AlN, Mg migration by the vacancy mechanism, wurtzite, on Al's site, paired with a vacancy of Al, charge -4
functional: CCSD(T) embedded in RPA+
remark: The guest and the vacancy have formal charges of one sign, so they may repel, and be kept together only by the definition; this method missed its lab check
migration barrier (within the (0 0 1) plane): 2.36 eV

Ba2GeTe2Se2 (#11), Al-for-Ge substitution, in the growth limit that most favours this defect
functional: r²SCAN+rVV10 with HSE06 band edges
remark: further charges may be stable
formation energy with Fermi level in mid gap: 0.21 eV

chalcopyrite MgSnAs2, As-on-Sn antisite, in the growth limit that most favours this defect
functional: r²SCAN+rVV10 with HSE06 band edges
formation energy with Fermi level at valence band top (charge +1): 0.45 eV
formation energy with Fermi level at valence band top (charge 0): 1.31 eV
formation energy with Fermi level at valence band top (charge -1): 2.60 eV

Nd3UO6Cl3 (11-20) surface (#176), Cl-terminated, with Cl, a half-occupied layer of Nd, 2 O and Nd beneath
functional: r²SCAN
remark: 4f levels left out
tensile surface stress averaged over directions: 0.3 N/m

Rb2TbScTe4 (#10), Tb-site vacancy
functional: r²SCAN+rVV10 with HSE06 band edges
remark: further charges may be stable
unpaired electrons outside 4f shells (charge +1): 0.00
unpaired electrons outside 4f shells (charge -2): 1
unpaired electrons outside 4f shells (charge -3): 0.00

EuRu2Ge2 (001) surface (#139), terminated by a half-occupied layer of Eu, with Ge beneath
functional: r²SCAN
surface energy: 1.14 J/m2

MgCd4Te5 (#119), Te-on-Cd antisite, crystallographic site 4e, x/a = 0, y/b = 0, z/c = 0.4
functional: r²SCAN+rVV10 with HSE06 band edges
remark: further charges may be stable
unpaired electrons (charge +2): 0.00
unpaired electrons (charge +1): 1
unpaired electrons (charge 0): 0.00
unpaired electrons (charge -2): 0.00

m-LaNbO4, Nb-site vacancy
functional: r²SCAN with HSE06 band edges
unpaired electrons (charge +3): 0.00
unpaired electrons (charge +2): 1
unpaired electrons (charge +1): 0.00
unpaired electrons (charge 0): 1
unpaired electrons (charge -1): 2
unpaired electrons (charge -5): 0.00